First-principles data

Ru solute at the fcc Rh Σ5 (001) twist boundary, on Rh sites, solute coverage 2.77 atoms/nm² | LAK + Landauer transport (remark: the same calculation in r2SCAN missed its lab check on pure metals' clean boundaries; may not be converged) | solute-induced increase in specific grain boundary resistance: 0.027 fΩ m² | ASR (area-specific resistance): 0.402 fΩ m² | average electron reflection coefficient: 49.1 % | G/A (Landauer): 1.220 ×10¹⁵ S/m²
Al substituting for Cu at the Σ5 (310)[001] symmetric tilt grain boundary in θ-CuAl2, 2.2 solute atoms/nm² | PBEsol + Landauer transport (remark: the same calculation in r2SCAN missed its lab check on pure metals' clean boundaries; may include another fault beside the boundary; the solute hardly binds there; the solute's site lies off the boundary plane; may not be converged) | solute-induced increase in specific grain boundary resistance: 0.092 fΩ m² | ASR (area-specific resistance): 0.539 fΩ m² | average electron reflection coefficient: 34.0 % | G/A (Landauer): 0.6312 ×10¹⁵ S/m²
Mo substituting for Ni at the Σ3 (111)[1-10] symmetric tilt grain boundary in CsCl-type NiAl, 7.04 solute atoms per nm² | PBEsol + Landauer transport (remark: the same calculation in r2SCAN missed its lab check on pure metals' clean boundaries; may not be converged) | solute-induced increase in specific grain boundary resistance: -0.031 fΩ m² | ASR (area-specific resistance): 0.648 fΩ m² | average electron reflection coefficient: 41.2 % | G/A (Landauer): 0.6364 ×10¹⁵ S/m²
Mn substituting for Ni at the (101) twin boundary in MnP-type NiSi, 0.99 solute atoms per nm² | r2SCAN + Landauer transport (remark: this method missed its lab check on pure metals' clean boundaries; a lower structure may exist; the solute hardly binds there; the solute's site lies off the boundary plane; the functionals differ widely on the added resistance; what a magnetic solute adds depends strongly on the functional; may not be converged) | solute-induced increase in specific grain boundary resistance: -0.17 fΩ m² | ASR (area-specific resistance): 1.51 fΩ m² | average electron reflection coefficient: 48.5 % | G/A (Landauer): 0.3214 ×10¹⁵ S/m²
W_Al defect at the Σ9 (221)[1-10] symmetric tilt GB in CsCl-type RuAl, 3.75 solute atoms/nm² | r2SCAN + Landauer transport (remark: this method missed its lab check on pure metals' clean boundaries; the solute hardly binds there; the solute's site lies off the boundary plane; may not be converged) | solute-induced increase in specific grain boundary resistance: 0.493 fΩ m² | ASR (area-specific resistance): 1.34 fΩ m² | average electron reflection coefficient: 65.0 % | G/A (Landauer): 0.4835 ×10¹⁵ S/m²
N at the grain boundary of a Σ13 (510)[001] symmetric tilt bicrystal of bcc W, interstitial, 1.3 solute atoms/nm² | PBEsol + Landauer transport (remark: the same calculation in r2SCAN missed its lab check on pure metals' clean boundaries; may not be converged) | solute-induced increase in specific grain boundary resistance: 0.14 fΩ m² | ASR (area-specific resistance): 0.895 fΩ m² | average electron reflection coefficient: 46.2 % | G/A (Landauer): 0.5169 ×10¹⁵ S/m²
N at the Σ3 (112)[1-10] symmetric tilt grain boundary in fcc Ir, interstitial, 5.52 solute atoms per nm² | PBEsol + SOC + Landauer transport (remark: the same calculation in r2SCAN missed its lab check on pure metals' clean boundaries; the solute changed the boundary's structure; may not be converged) | solute-induced increase in specific grain boundary resistance: 0.072 fΩ m² | ASR (area-specific resistance): 0.674 fΩ m² | average electron reflection coefficient: 56.2 % | G/A (Landauer): 0.8334 ×10¹⁵ S/m²
Ru substituting for Co at the Σ3 (112)[1-10] symmetric tilt grain boundary in fluorite CoSi2, 0.96 solute atoms per nm² | LAK + Landauer transport (remark: the same calculation in r2SCAN missed its lab check on pure metals' clean boundaries; may not be converged) | solute-induced increase in specific grain boundary resistance: 0.14 fΩ m² | ASR (area-specific resistance): 1.94 fΩ m² | average electron reflection coefficient: 61.0 % | G/A (Landauer): 0.3144 ×10¹⁵ S/m²